Computed values

| Crystal | Symmetry | Case | Method | Average DOS within approximately ±0.4 eV of the Fermi level [states/eV per atom] |
|---|---|---|---|---|
| V7Pd | I4/mmm | Ni substituting for Pd, 1 in 4 | SG4 | 1.102 |